## a-HfSiO4 with a crystalline Nb3WC4 overlayer, with 2 O/nm² at the interface
r²SCAN results
remark: a learned potential made the glass
workfunction of the detached gate metal: 5.448 eV
work of separation W_sep without relaxation: 1.809 J/m²

## Pm-3m FeNi3(111) on Fm-3m Mg2Sn(111)
r²SCAN+rVV10 with HSE06 band edges results
remark: this method failed a lab check: a barrier's change between two metals on one substrate
φBn: -0.14 eV
φBp: 0.18 eV

## cubic YPd3 (100) with a hexagonal NbAu2 (11-20) overlayer
r²SCAN+rVV10 results
ideal work of separation (W_sep): 3.42 J/m²
smallest cross-interface atomic separation: 2.55 Å
interfacial contact potential: 0.28 eV

## cubic Tl2PtCl6 (100) with a monoclinic ZrO2 (11-1) overlayer
r²SCAN+rVV10 results
ideal work of separation (W_sep): 0.29 J/m²
smallest cross-interface atomic separation: 2.62 Å
interface dipole: 0.04 eV

## cubic VN (100) with a CsCl-type HoHg (100) overlayer
r²SCAN+rVV10 results
ideal work of separation (W_sep): 2.70 J/m²
smallest cross-interface atomic separation: 2.23 Å
interfacial contact potential: -0.23 eV

## cubic ZrN (100) with a hexagonal LiPd (0001) overlayer
r²SCAN+rVV10 results
ideal work of separation (W_sep): 2.58 J/m²
smallest cross-interface atomic separation: 2.71 Å
interfacial contact potential: 3.08 eV

## tetragonal zirconia-structured HfO2 (101)–Cu (001) interface
r²SCAN+rVV10 results
equilibrium interface separation deq: 1.71 Å

## stannite Ag2ZnSnS4 (001) with a hexagonal Nb2AlC (0001) overlayer
r²SCAN+rVV10 results
smallest cross-interface atomic separation: 2.43 Å
interface dipole: 0.45 eV

## I-42d ZnGeAs2(100) on F-43m ZnSe(100), fit 2
r²SCAN+rVV10 with HSE06 band edges results
remark: not checked against measurements
barrier height for holes going from ZnGeAs2 to ZnSe: 1.33 eV
barrier height for electrons going from ZnSe to ZnGeAs2: 0.01 eV

## fcc Pt (111) with a cubic ZrO2 (111) (distorted by relaxation) overlayer, which rearranged
r²SCAN+rVV10 results
remark: it rests on a soft mode; this method missed its lab check
out-of-plane static dielectric constant of the film: 44.8

## tetragonal HfO2 (001) with a cubic PtAl (100) overlayer
r²SCAN+rVV10 results
remark: this method failed a lab check: work of separation
ideal work of separation (W_sep): 1.83 J/m²

## tetragonal CuAlS2 (110) with a cubic BeSe (110) overlayer
r²SCAN+rVV10 results
ideal work of adhesion: 1.43 J/m²
min. cross-interface atomic distance: 2.07 Å
interface dipole: -0.08 eV

## Pb contact to 3C-SiC (110)
r²SCAN results
interface energy E_int: 2.28 J/m²

## Fm-3m BaTe(100) on Pm-3m CsHgF3(100)
r²SCAN+rVV10 results
ideal work of separation (W_sep): 1.43 J/m²
smallest cross-interface atomic separation: 2.47 Å
interface dipole: -0.13 eV

## cubic GeTe (111) with a rhombohedral MoS2 (0001) overlayer
r²SCAN+rVV10 results
ideal work of separation (W_sep): 0.32 J/m²
smallest cross-interface atomic separation: 2.97 Å
interface dipole: 0.21 eV

## Pnma Ni2Ge(001) on I4/mmm Ca4P2O(110)
r²SCAN+rVV10 with HSE06 band edges results
remark: this method failed a lab check: a barrier's change between two metals on one substrate
φBn: 1.15 eV
φBp: 0.88 eV